First-principles data

Task: estimate the LAK on r2SCAN geometries result for an O atom (bonded to 3 In; 2.99 Å from the defect) at an O vacancy (charge +2; the missing O was bonded to 3 In; nearest metals In at 1.7 Å, In at 2.3 Å, In at 2.4 Å, In at 3.1 Å and In at 3.3 Å) in amorphous phase of In-Ga-Zn-O with 10:1:1 cation stoichiometry (remark: such values missed their lab check; a learned potential made the glass; includes a lasting rearrangement of the glass).
Answer: nuclear quadrupole coupling constant C_Q of ¹⁷O 3.38 MHz